TiTaAl4(010) surface (space group Amm2) (5.9 Å slab) was studied in DFT (PBEsol), where its density of states N(E) averaged over approximately E_F ± 0.2 eV equals 0.616 states/eV per atom.